Computed values

formula & symmetry & theory & remark & result & observed \\
\hline
tetragonal Ag1 Ga1 V2 & P4/mmm & MS-PBEl & - & calculated band gap Eg 0.0 eV & - \\
RbScC2O6 & R-3 & PBEsol & doubtful & harmonic mean of the directional hole effective masses 4.304 mₑ & - \\
zinc-blende CdS & F-43m & PBEsol+D4 & doubtful & low-frequency dielectric constant 10 & CdS (P63mc): static permittivity = 9.02 (300 K, for shear acoustic mode) \\
WVSe3Te & P3m1 & rVV10 & - & average DOS within approximately ±0.4 eV of the Fermi level 0.338 states/eV per atom; degree of spin polarisation around EF -21.39 %; maximum local spin moment 0.932 μB & - \\